Task: estimate the r2SCAN+U result for MgCo2V2O8 (Pm, monoclinic).
Answer: depth of the other spin channel's band edge below the valence band maximum 0.09 eV and CBM offset between the two spin channels 0.02 eV

Task: estimate the r2SCAN+U result for Eu2Mn(BO3)2 (C2/m, monoclinic).
Answer: depth of the other spin channel's band edge below the valence band maximum 2.48 eV and CBM offset between the two spin channels 0.62 eV

Q: What does r2SCAN+U+rVV10 give for TlYFeCl6 (C2)?
A: The depth of the other spin channel's band edge below the valence band maximum is 0.24 eV and the CBM offset between the two spin channels is 1.02 eV.

Task: estimate the DFT-r2SCAN result for Sr24Ta8O43 (P1, triclinic).
Answer: depth of the other spin channel's band edge below the valence band maximum 3.02 eV and CBM offset between the two spin channels 0.48 eV

Q: What does r2SCAN+rVV10 give for HgPuBr6 (C2/m, monoclinic)?
A: The depth of the other spin channel's band edge below the valence band maximum is 0.03 eV and the CBM offset between the two spin channels is 1.20 eV.

Task: estimate the r2SCAN+rVV10 result for C22H22N4NiO4 (P-1, triclinic).
Answer: depth of the other spin channel's band edge below the valence band maximum 0.34 eV and CBM offset between the two spin channels 0.03 eV

Q: What does DFT-r2SCAN give for V3Sb(PO4)6 (P1, triclinic)?
A: The depth of the other spin channel's band edge below the valence band maximum is 1.58 eV and the CBM offset between the two spin channels is 0.43 eV.

Task: estimate the r2SCAN+U result for Fe6O7F5 (Pm).
Answer: depth of the other spin channel's band edge below the valence band maximum 0.09 eV and CBM offset between the two spin channels 1.38 eV

Q: What does r2SCAN+U+rVV10 give for V3OF11 (P1, triclinic)?
A: The depth of the other spin channel's band edge below the valence band maximum is 2.22 eV and the CBM offset between the two spin channels is 0.32 eV.

Task: estimate the DFT-r2SCAN result for Am(BH4)2 (Fdd2, orthorhombic).
Answer: depth of the other spin channel's band edge below the valence band maximum 4.48 eV and CBM offset between the two spin channels 0.64 eV

Task: estimate the r2SCAN+rVV10 result for CeSb3S6 (P21/m).
Answer: depth of the other spin channel's band edge below the valence band maximum 1.03 eV and CBM offset between the two spin channels 0.01 eV

Task: estimate the DFT-r2SCAN result for CsGd(SeO4)2 (P-3, trigonal).
Answer: depth of the other spin channel's band edge below the valence band maximum 0.00 eV and CBM offset between the two spin channels 0.09 eV

Q: What does DFT-r2SCAN give for Cs3AmF8 (I4/mmm, tetragonal)?
A: The depth of the other spin channel's band edge below the valence band maximum is 0.71 eV and the CBM offset between the two spin channels is 1.40 eV.

Q: What does DFT-r2SCAN give for Gd3(SeO3)4F (P63mc)?
A: The depth of the other spin channel's band edge below the valence band maximum is 0.05 eV and the CBM offset between the two spin channels is 0.14 eV.

Q: What does r2SCAN+U give for Mg3Fe3(PO4)4 (P1)?
A: The depth of the other spin channel's band edge below the valence band maximum is 0.22 eV and the CBM offset between the two spin channels is 0.01 eV.

Q: What does r2SCAN+U give for KVP2O7 (P2_1/c, monoclinic)?
A: The depth of the other spin channel's band edge below the valence band maximum is 1.74 eV and the CBM offset between the two spin channels is 1.28 eV.

Task: estimate the r2SCAN+U result for SrCa7Mn6Cr2O23 (P1, triclinic).
Answer: depth of the other spin channel's band edge below the valence band maximum 0.99 eV and CBM offset between the two spin channels 0.09 eV

Task: estimate the r2SCAN+U result for CuNi2(PO4)2 (P2_1/c, monoclinic).
Answer: depth of the other spin channel's band edge below the valence band maximum 0.21 eV and CBM offset between the two spin channels 1.60 eV

Task: estimate the r2SCAN+U result for Tb2CuGe4O12 (P-1, triclinic).
Answer: depth of the other spin channel's band edge below the valence band maximum 0.18 eV and CBM offset between the two spin channels 1.11 eV

Task: estimate the r2SCAN+rVV10 result for ScPuBr5 (P2_1/m, monoclinic).
Answer: depth of the other spin channel's band edge below the valence band maximum 2.77 eV and CBM offset between the two spin channels 0.39 eV

Task: estimate the DFT-r2SCAN result for BaAm2Si2S8 (Cc, monoclinic).
Answer: depth of the other spin channel's band edge below the valence band maximum 0.29 eV and CBM offset between the two spin channels 2.85 eV

Q: What does r2SCAN+U give for Na2CeVF8 (P2/m, monoclinic)?
A: The depth of the other spin channel's band edge below the valence band maximum is 3.84 eV and the CBM offset between the two spin channels is 1.21 eV.

Q: What does DFT-r2SCAN give for Fe7Se8 (P3121)?
A: The depth of the other spin channel's band edge below the valence band maximum is 0.00 eV and the CBM offset between the two spin channels is 0.13 eV.

Q: What does r2SCAN+U give for NaTiVF6 (C2/c, monoclinic)?
A: The depth of the other spin channel's band edge below the valence band maximum is 0.55 eV and the CBM offset between the two spin channels is 0.63 eV.

Q: What does r2SCAN+U+rVV10 give for Al2CrCl8 (Pca2_1, orthorhombic)?
A: The depth of the other spin channel's band edge below the valence band maximum is 1.84 eV and the CBM offset between the two spin channels is 1.87 eV.

Q: What does r2SCAN+U give for BiMgCrO5 (P2_1/c, monoclinic)?
A: The depth of the other spin channel's band edge below the valence band maximum is 1.91 eV and the CBM offset between the two spin channels is 0.98 eV.

Q: What does r2SCAN+rVV10 give for CuC10N2H6I4Br2 (P-1, triclinic)?
A: The depth of the other spin channel's band edge below the valence band maximum is 0.21 eV and the CBM offset between the two spin channels is 1.69 eV.

Q: What does r2SCAN+U+rVV10 give for MoO(PO4) (P4/n, tetragonal)?
A: The depth of the other spin channel's band edge below the valence band maximum is 1.59 eV and the CBM offset between the two spin channels is 0.57 eV.

Q: What does r2SCAN+U give for Cs2Co2PaO6 (P2_1/m, monoclinic)?
A: The depth of the other spin channel's band edge below the valence band maximum is 0.29 eV and the CBM offset between the two spin channels is 1.33 eV.

Q: What does r2SCAN+rVV10 give for K3GdCl6 (P21/c)?
A: The depth of the other spin channel's band edge below the valence band maximum is 0.07 eV and the CBM offset between the two spin channels is 1.21 eV.

Q: What does DFT-r2SCAN give for Fr2NaYbF6 (Fm-3m, cubic)?
A: The depth of the other spin channel's band edge below the valence band maximum is 0.93 eV and the CBM offset between the two spin channels is 4.39 eV.

Q: What does r2SCAN+U give for K2FeCl2F2 (C2/m)?
A: The depth of the other spin channel's band edge below the valence band maximum is 0.89 eV and the CBM offset between the two spin channels is 0.37 eV.